SbInSeTe2, sheet by hybrid DFT (HSE06) (remark: doubtful) => electron affinity 4.11 eV
ScCl3, sheet by HSEsol => electron affinity 3.64 eV
platinum selenide PtSe2, freestanding sheet by PW91 => electron affinity 4.43 eV
tungsten telluride WTe2, freestanding sheet by DFT (PBE) => electron affinity 3.62 eV